First-principles data

GaN (gallium mononitride) (space group P6₃mc), wurtzite, (0001)[11̄00] shear at a fixed hydrostatic pressure of 4 GPa, other stress components relaxed, stress and strain relative to the hydrostatic state | r2SCAN | shortest Ga-N distance (among the unstrained crystal's neighbours, at the highest stress) 1.89 Å | longest Ga-N distance (among the unstrained crystal's neighbours, at the highest stress) 2.07 Å